At the r2SCAN with the RPA's correction level, a neutral N vacancy in MgAl2N2 [R-3m] shows a RPA-corrected nitrogen vacancy formation energy of 4.55 eV.
At the r2SCAN with the RPA's correction level, V(N)^0 in ZnZr2N3 (zinc zirconium nitride) [#160] shows a RPA-corrected nitrogen vacancy formation energy of 2.18 eV.
According to r2SCAN with the RPA's correction, V(N)^0 in ZrRe3N6 (zirconium rhenium nitride) [#193] has a RPA-corrected nitrogen vacancy formation energy of -0.15 eV.
At the r2SCAN with the RPA's correction level, a neutral N vacancy in Zr2TaN3 [I4/mmm] shows a RPA-corrected nitrogen vacancy formation energy of 1.41 eV.